Computed values

1. amorphous Al₂O₃ with 7.2 OH per 100 Å² of surface, reaction butanal → butanal* (bound by its C and its O), 1.11 nm² cell: r2SCAN+rVV10 (remark: one patch of a glass that a learned potential made; the slab has a lower form) Bader partial charge on the reacting Al atom in the transition-state structure 2.60 e, Bader partial charge on the reacting C atom in the transition-state structure 0.97 e
2. α-AlF3(01-12) with one added AlF3 unit, ligand transfer F* + SiBr4 → Br* + SiFBr3, which hands Br to the added Al atom (originally bonded to 5 F), 1.92 nm² cell: r2SCAN+rVV10 net Bader charge on the reacting Al atom at the saddle point 2.60 e, net Bader charge on the reacting F atom at the saddle point -0.92 e, net Bader charge on the reacting Si atom at the saddle point 2.73 e, net Bader charge on the reacting Br atom at the saddle point -0.66 e
3. unpassivated clean AlN(101̄0) surface, reaction SiH4(g) → SiH3* + H* (dissociative adsorption; SiH3 goes to the N atom and H to the Al atom) at two bonded surface atoms (bare Al and bare N), 1.23 nm² cell: r2SCAN+rVV10 q_Bader of the reacting Al atom at the TS 2.48 e, q_Bader of the reacting N atom at the TS -2.40 e, q_Bader of the reacting Si atom at the TS 2.77 e, q_Bader of the reacting H atom at the TS -0.80 e